formula, symmetry, theory, remark, E_form [eV atom⁻¹]
GaInPSb, #25, PET-OMAD-S (machine-learned potential), -, -0.13
Sn₂ZrHfO₈, #12, MACE-MPA-0 (machine-learned potential), -, -2.69
AlGaIn₂Se₆, #8, GGA-PBEsol, -, -0.55
ZnCd₂MgO₄, #38, TPSS, doubtful: it includes the strain energy of another functional's geometry, -1.50
PbHgS2, P3m1, GGA-PBEsol, -, -0.22
Ni₂K₂Ge₂O₇, #162, PBE+U, -, -1.85
Al₂PbCuS₅, #156, rev-vdW-DF2, -, -0.75
CuNaSe, #129, LAK, -, -0.72
Sb₂Te₂S, #160, PBE+D3(BJ), -, -0.17
Re₂SSeTe₂, #156, rev-vdW-DF2, -, 0.02
L10 FeNi, -, GGA-PBEsol, -, -0.06
K2PbZnAs2, P-6m2, PET-OMat-S (machine-learned potential), -, -0.24